First-principles data

formula & space group & theory & Δn(ω→0) in the IPA & n(0) (IPA) \\
\hline
orthorhombic Ca₅In₂Sb₆ & Pbam & r2SCAN+rVV10 with independent particles and HSE06's gap, at long wavelengths & 0.390 & 3.54 \\
monoclinic lutetium orthotantalate & P2/c & r2SCAN with independent particles and HSE06's gap, at long wavelengths & 0.082 & 2.04 \\
rhombohedral Li₂MoBr₆ & R3̄ & r2SCAN+U+rVV10 with independent particles and r2SCAN+U+rVV10's gap, at long wavelengths & 0.081 & 2.41 \\
stibioclaudetite (SbAsO₃) & - & r2SCAN with independent particles and HSE06's gap, at long wavelengths & 0.077 & 2.07 \\
double perovskite barium zinc tungstate & - & r2SCAN with independent particles and HSE06's gap, at long wavelengths & 0.000 & 2.13 \\
tetragonal CuBS₂ & I4̄2d & r2SCAN+rVV10 with independent particles and HSE06's gap, at long wavelengths & 0.036 & 2.69 \\
orthorhombic barium digermanate & Pbam & r2SCAN with independent particles and HSE06's gap, at long wavelengths & 0.067 & 1.93 \\
orthorhombic strontium diazide & Fddd & r2SCAN with independent particles and HSE06's gap, at long wavelengths & 0.602 & 1.84 \\